Simulation summary

BaMg5Sb4 [P-3m1, #164]; r2SCAN+rVV10; lattice thermal conductivity along the most conductive direction at room temperature (BTE, r2SCAN) 1.38 W m-1 K-1
Al2CTe (101) [I-42d, #122]; r2SCAN+rVV10 (remark: may be polar); surface energy σ 1.4 J m-2